Simulation summary

| compound | symmetry | functional | twice the first moment of the Eliashberg function α²F(ω) [meV²] | Allen-Dynes logarithmic average frequency ω_ln (r2SCAN, any SOC correction included) [meV] |
|---|---|---|---|---|
| TiGaAl₂ | I4/mmm, no. 139 | DFT-r2SCAN | 169 | 26.0 |
| Ti2GeH | I4/mcm | DFT-r2SCAN | 448 | 25.4 |